{"compound": "RuNi3InSi7 (ruthenium nickel indium silicide)", "space_group": "Amm2, #38", "system": "middle dopant–dopant configuration", "method": "rev-vdW-DF2", "remark": "doubtful: it includes the strain energy of another functional's geometry", "interaction energy of the pair (negative for attraction) [eV]": -0.135}
{"compound": "InGaAl2N4 (indium gallium aluminum nitride)", "space_group": "Pm, #6", "system": "V_N^{0} (site 1 of 8), 32-atom cell, μ_i = μ_i(pure element)", "method": "HSE06", "remark": "doubtful: it includes the strain energy of another functional's geometry", "formation energy [eV]": 4.75}
{"compound": "Co-Pb compound Co11Pb5", "space_group": "Pm-3m, #221", "method": "PBEsol", "magnetic moment [μB per atom]": 0.90}
{"compound": "Sc3RuGa2Al3", "space_group": "P-62m", "system": "(10-10) surface, 11.4 Å film", "method": "r²SCAN", "surface energy [J/m²]": 1.67}
{"compound": "Ru2Cl5Br", "space_group": "Amm2", "method": "r²SCAN+D3(BJ)", "lattice constant a [Å]": 10.58, "lattice constant b [Å]": 11.30, "lattice constant c [Å]": 12.42}
{"compound": "Sc4TiO4Se4 (100) surface", "space_group": "C2/m, #12", "system": "13.1 Å thin film", "method": "AM05", "work function [eV]": 3.81}
{"compound": "cubic antiperovskite Ca3GeO", "space_group": "Pm-3m, #221", "system": "Ti_Ca, substituted fraction x = 1/24", "method": "r²SCAN+D3(BJ)-ATM", "net spin moment of the cell [μB]": 2.03, "largest spin moment on one atom [μB]": 1.402}
{"compound": "Sc4MgCdS8 (scandium magnesium cadmium sulfide)", "space_group": "F-43m, #216", "method": "PET-OMat-S (machine-learned potential)", "energy of mixing from Sc2CdS4 and Sc2MgS4 in the Fd-3m structure [meV/atom]": 1.017}
{"compound": "CsNaTiO3 (cesium sodium titanium oxide)", "space_group": "Cmcm, #63", "method": "GW (G0W0 from r²SCAN)", "calculated widest gap near the Fermi level [eV]": 5.978, "calculated gap between filled and empty levels [eV]": 5.978}
{"compound": "Ta2Pt3S2Se8", "space_group": "C2/m, #12", "system": "free-standing 2D crystal, 1 ML", "method": "r²SCAN+D3(BJ)-ATM", "work function [eV]": 5.34}
{"compound": "Ca2Mg5As3N2", "space_group": "I4/mmm, #139", "system": "C_i^{0}, supercell size: 24 atoms", "method": "r²SCAN+rVV10", "density of states within about 0.4 eV of the Fermi level [states/eV per atom]": 0.022}
{"compound": "Mo-Al compound MoAl4", "space_group": "I4/m, #87", "system": "(100) slab, 16.4 Å thin film", "method": "HSE06", "work function [eV]": 4.63}